Task: estimate the perturbation theory for the dielectric response (r²SCAN) result for AgLiSrTe2 (P3m1, #156).
Answer: high-frequency dielectric constant ε∞ used in the polaron model 6.40